Simulation summary

Within MS-B86bl, ordered HfTe₀.₅Se₀.₅ (Pc, No. 7) is found to have a HfSe–HfTe mixing energy (I41md endmembers as reference) of 59.51 meV/atom.